formula	symmetry	system	theory	result
titanium orthosilicate	I$\bar{4}$m2	-	rigid-ion Morse (force field)	lowest zone-centre optic mode frequency (negative when imaginary) 249.5 cm^-1
AgHg$_{2}$InSe$_{4}$	I$\bar{4}$2m	-	DFT-r2SCAN	density 6.771 g cm⁻³; mean NN distance 2.634 angstrom; a-axis lattice constant 6.167 angstrom; c 12.12 angstrom; mean distance d$_{avg}$ of the 4 nearest atoms from the In site 2.612 angstrom
WMo$_{2}$STe$_{3}$Se$_{2}$	Cm	biaxially strained by +1.5% in the (001) plane	DFT-HSE06	theoretical minimum direct band gap 1.535 eV
AgZn$_{2}$AlTe$_{4}$	I$\bar{4}$2m	P = 1.5 GPa	DFT-HSE06	theoretical band gap E$_{g}$ 2.1 eV